Simulation summary

Task: estimate the HSE06 result for CaNi2InZn2 (P-3m1).
Answer: density of states within about 0.2 eV of the Fermi level 0.309 states/eV per atom, shear modulus (Hill average) 29.72 GPa, Young's modulus (Hill average) 77.35 GPa, elastic constant C11 139.3 GPa, elastic constant C12 66.78 GPa and elastic constant C13 39.62 GPa

Q: What does HSE06 give for ZrAgGe2 (P4/nmm)?
A: The elastic constant C44 is 72.18 GPa, the Poisson's ratio (Hill average) is 0.263, the longitudinal speed of sound in a polycrystal is 5.060 km/s, the transverse speed of sound in a polycrystal is 2.869 km/s and the elastic Debye temperature is 362.7 K.

Q: What does HSE06 give for tetragonal Ni2TiCoN (P4/mmm) (remark: doubtful)?
A: The net moment is 0.1 μB/atom.

Q: What does PBEsol give for rhombohedral Pt2Nb3V3 (R32)?
A: The shear modulus (Hill average) is 92.77 GPa, the Young's modulus (Hill average) is 244.9 GPa, the elastic constant C11 is 346.1 GPa, the elastic constant C12 is 158.7 GPa, the elastic constant C13 is 178.8 GPa and the elastic constant C33 is 317.6 GPa.

Q: What does TPSS give for SrLaCo2N2 (P-4m2) (on the lattice of SrLaRh2N2)?
A: The density of states within about 0.2 eV of the Fermi level is 0.552 states/eV per atom, the spin polarisation near the Fermi level is -79.49 % and the largest spin moment on one atom is 1.520 μB.

Task: estimate the PBEsol result for tetragonal Ag2RhMg3 (P4/mmm) (remark: without LO-TO splitting).
Answer: top optical phonon 308 cm-1

Task: estimate the PBEsol result for rhombohedral LaK2RbCl6 (R3) (+3% [0001] uniaxial strain).
Answer: volume 36 Å³/atom

Q: What does LDA give for YAgGa2Al (I-4m2)?
A: The volume is 18 Å³/atom.

Task: estimate the PBEsol+DMFT result for orthorhombic Ga2AlCo4Ge (Pmmm).
Answer: largest lasting moment of a d shell in the paramagnet 0.306 μB, largest instantaneous moment of a d shell 1.373 μB and mass enhancement of the quasiparticles 1.590

Q: What does MACE-MPA-0+D3(BJ) (machine-learned potential) give for trigonal RhBaO6I (P312)?
A: The bulk modulus is 82 GPa.

Task: estimate the HSE06 result for rhombohedral LaKS2 (R-3m) (uniaxially strained by +3% along [1-100], zero transverse strain).
Answer: lowest optical phonon at the zone centre (negative if imaginary) 81.93 cm⁻¹

Task: estimate the TM result for cubic TlRhTiMg (F-43m).
Answer: mean electron mass 1.28 m_e